Simulation summary

Task: estimate the r²SCAN result for monoclinic CuInO5V (space group P2_1/c).
Answer: effective electron mass in the a direction 49 mₑ

Q: What does r²SCAN give for monoclinic Mg7Pd2Zn2 (space group C2/m)?
A: The bulk elastic modulus is 65 GPa.